the gas-phase dissociative electron attachment e⁻ + MoF4(OH) → MoF4 + OH⁻
functional: r²SCAN-D4//ωB97X-D3(BJ)
remark: not checked against measurements
0 K thermochemical limit for the reaction: 1.98 eV

the gas-phase dissociative ionization e⁻ + WCl4(NH2) → WCl4 + NH2⁺ + 2 e⁻
functional: ωB97M-V//ωB97X-D3(BJ)
remark: not checked against measurements
0 K thermochemical limit for the reaction: 14.15 eV